{"formula": "LiBe2PH2", "sg": "P21/m", "xc": "r2SCAN meta-GGA", "mh* (∥ c) [m_e]": 0.58, "hole effective mass along a* [m_e]": 1.2, "m*h,b [m_e]": 2.1}
{"formula": "Ti₄Sb (titanium antimonide)", "sg": "Imma, orthorhombic", "xc": "r2SCAN meta-GGA", "ΘCW [K]": 47}
{"formula": "NiMn3O8", "sg": "R-3m", "xc": "r2SCAN+U+rVV10", "net spin moment [Bohr magnetons per atom]": 0.75}
{"formula": "Sc₂Ta₃Ge₄ (scandium tantalum germanide)", "sg": "P2₁/c, monoclinic", "xc": "r2SCAN meta-GGA", "density of states at the Fermi energy including spin-orbit interaction [per eV per atom]": 0.38}
{"formula": "Ba₃P₂ (barium phosphide)", "sg": "I4̄2d, tetragonal", "xc": "r2SCAN+rVV10", "dE_g/dP [meV/GPa]": -34.0, "computed ∂Eg/∂(ln V) [eV]": 1.06, "incompressibility K [GPa]": 31.2}
{"formula": "intermetallic V₂MoAl", "sg": "P4/mmm, tetragonal", "xc": "r2SCAN meta-GGA", "real part of the dielectric function at 633 nm": -0.90, "imaginary permittivity ε″ at 633 nm": 38}
{"formula": "HfSnAs₂ (hafnium tin arsenide)", "sg": "P6̄m2, hexagonal", "xc": "r2SCAN meta-GGA", "interband contribution to ε2 at 0.5 eV": 12, "interband contribution to ε2 at 0.75 eV": 14, "interband contribution to ε2 at 1 eV": 21, "interband contribution to ε2 at 1.25 eV": 28, "interband contribution to ε2 at 1.5 eV": 20, "interband contribution to ε2 at 2 eV": 23}
{"formula": "intermetallic NbMnIr₂", "sg": "P4/mmm, tetragonal", "xc": "r2SCAN meta-GGA", "average volume per atom [Å³/atom]": 14.8}
{"formula": "olivine-type Mn₂GeSe₄", "xc": "r2SCAN meta-GGA", "mean Bader basin volume V_Bader of Mn [Å^3]": 12.8, "mean Bader basin volume V_Bader of Ge [Å^3]": 15.8, "mean Bader basin volume V_Bader of Se [Å^3]": 30.7}
{"formula": "intermetallic Fe₄Co", "sg": "C2/m, monoclinic", "xc": "r2SCAN meta-GGA", "DOS(EF) [per eV per atom]": 0.44}
{"formula": "VO2", "sg": "P21/c", "xc": "HSE06 hybrid DFT", "computed min. direct gap [eV]": 1.92}
{"formula": "intermetallic Ag₂Au₈Ga", "sg": "C2/m, monoclinic", "xc": "r2SCAN meta-GGA", "average volume per atom [Å³/atom]": 17.4}
{"formula": "CdNH₂I", "sg": "Pmma, orthorhombic", "xc": "r2SCAN+rVV10", "zz component of the H electric-field-gradient tensor in its principal axis system [×10²¹ V/m²]": 3.58, "EFG asymmetry parameter η at the H site": 0.07, "magnitude of the H quadrupole coupling constant [MHz]": 0.248, "max. NQR freq. (H) [MHz]": 0.190, "zz component of the I electric-field-gradient tensor in its principal axis system [×10²¹ V/m²]": 5.35, "EFG asymmetry parameter η at the I site": 0.91}
{"formula": "intermetallic BaEuSn", "sg": "Pnma, orthorhombic", "xc": "HSE06 hybrid DFT", "computed min. direct gap [eV]": 0.28}
{"formula": "intermetallic BaZn₂Sn₂", "sg": "I4/mmm, tetragonal", "xc": "r2SCAN meta-GGA", "bulk resistivity times mean free path along the axis where the product is largest [×10⁻¹⁶ Ω m²]": 46.6}
{"formula": "PdPtSe₄ (palladium platinum selenide)", "sg": "P2/m, monoclinic", "xc": "r2SCAN+rVV10", "G-modulus [GPa]": 31.0, "modulus of elasticity in tension [GPa]": 78.7, "negative ratio of transverse to axial strain": 0.27, "theoretical density [g/cm3]": 8.41, "incompressibility K [GPa]": 41.9, "universal anisotropic index": 3.6}
{"formula": "RbNiPuS₃ (rubidium nickel plutonium sulfide)", "sg": "Cmcm, orthorhombic", "xc": "r2SCAN meta-GGA", "computed min. direct gap [eV]": 0.14, "bandgap calculated with spin–orbit coupling (SOC) [eV]": 0.00}
{"formula": "CsSb₄F₁₃", "sg": "I4̄, tetragonal", "xc": "r2SCAN shifted to the HSE06 gap", "long-wavelength index of refraction": 1.63, "ion-clamped dielectric constant": 2.66, "refractive index at 589 nm": 1.65, "optical birefringence (λ → ∞)": 0.022, "589 nm birefringence": 0.025, "Abbe number": 41}
{"formula": "CuCeAsH", "sg": "P3̄m1, trigonal", "xc": "r2SCAN meta-GGA", "net spin moment [Bohr magnetons per atom]": 0.25}
{"formula": "intermetallic VGaAl", "sg": "Cmmm, orthorhombic", "xc": "r2SCAN meta-GGA", "average volume per atom [Å³/atom]": 15.3}
{"formula": "W2C", "sg": "Pbcn", "xc": "r2SCAN meta-GGA", "minimum tungsten–carbon bond distance d_min [Å]": 2.10}
{"formula": "LaScRuGe₂ (lanthanum scandium ruthenium germanide)", "sg": "I4̄m2, tetragonal", "xc": "r2SCAN meta-GGA", "number of 4d electrons per ruthenium atom in filled states": 7.5, "EF-referenced center of mass of the occupied Ru 4d partial DOS [eV]": -1.84, "number of 4s electrons per germanium atom in filled states": 1.3, "EF-referenced center of mass of the occupied Ge 4s partial DOS [eV]": -8.70, "number of 4p electrons per germanium atom in filled states": 3.0, "EF-referenced center of mass of the occupied Ge 4p partial DOS [eV]": -2.63}
{"formula": "intermetallic Ag₂Zn₂Al₃", "sg": "C2/m, monoclinic", "xc": "r2SCAN meta-GGA", "bare Drude plasma energy [eV]": 6.75, "lowest unscreened intraband plasma energy over electric-field directions [eV]": 5.30, "lowest plasmon frequency [eV]": 13.03, "localized surface plasmon resonance quality factor −ε1/ε2 at 633 nm": 0.58, "solar absorptance of an opaque sample [%]": 23, "T_lum (film thickness 10 nm) [%]": 11}
{"formula": "C₂H₆AuO₂PS₂", "sg": "P1̄, triclinic", "xc": "HSE06 hybrid DFT", "computed min. direct gap [eV]": 3.26, "bandgap calculated with spin–orbit coupling (SOC) [eV]": 3.08, "computed lowest direct energy gap with spin–orbit effects [eV]": 3.08}
{"formula": "SiBr2", "sg": "C2/c", "xc": "r2SCAN+rVV10", "minimum silicon–bromine bond distance d_min [Å]": 2.21}
{"formula": "Sr4Ag3Al", "sg": "Pmm2", "xc": "r2SCAN meta-GGA", "interband contribution to ε2 at 3 eV": 4.5, "interband contribution to ε2 at 5 eV": 3.1}
{"formula": "ordered Ba₀.₅Ca₀.₅IrN", "sg": "P4̄m2, tetragonal", "xc": "r2SCAN meta-GGA", "width of the hyperbolic frequency range [eV]": 0.65, "interband ε2 averaged over 800–2500 nm": 16}
{"formula": "Rb₅AuI₄ (rubidium gold iodide)", "sg": "I4/mmm, tetragonal", "xc": "r2SCAN+SOC", "spin-orbit-induced spin splitting in the valence band [meV]": 0.00, "valence-band spin-splitting constant [eV Å]": 0.00, "conduction-band spin splitting [meV]": 0.00, "coefficient α of the linear-in-k spin splitting in the conduction band [eV Å]": 0.00}
{"formula": "Rb₂PaU₃O₁₂ (rubidium protactinium uranium oxide)", "sg": "R3̄m, rhombohedral", "xc": "r2SCAN meta-GGA", "zz component of the Rb electric-field-gradient tensor in its principal axis system [×10²¹ V/m²]": -0.24, "EFG asymmetry parameter η at the Rb site": 0.00, "magnitude of the Rb quadrupole coupling constant [MHz]": 0.788, "max. NQR freq. (Rb) [MHz]": 0.394}
{"formula": "Mg₃Cu₄Ge₂ (magnesium copper germanide)", "sg": "P6̄2m, hexagonal", "xc": "r2SCAN meta-GGA", "interband contribution to ε2 at 0.5 eV": 85, "interband contribution to ε2 at 0.75 eV": 39, "interband contribution to ε2 at 1 eV": 24, "interband contribution to ε2 at 1.25 eV": 29, "interband contribution to ε2 at 1.5 eV": 26, "interband contribution to ε2 at 2 eV": 23}
{"formula": "Mn₂H₂I₇", "sg": "P1, triclinic", "xc": "r2SCAN+U+rVV10", "minimum hydrogen–iodine bond distance d_min [Å]": 1.64, "minimum manganese–iodine bond distance d_min [Å]": 2.72}
{"formula": "intermetallic IrPt₂Cu", "sg": "Cmmm, orthorhombic", "xc": "r2SCAN meta-GGA", "minimum iridium–copper bond distance d_min [Å]": 2.71, "smallest platinum–platinum separation d_min [Å]": 2.71}